Computed values

- P2$_1$/m HfS$_3$(001) on top of C2/c BiVO$_4$(010): r2SCAN+rVV10 W$_{sep}$ 0.30 J/m², shortest interatomic distance across the interface 2.91 Å, interface dipole potential -0.21 eV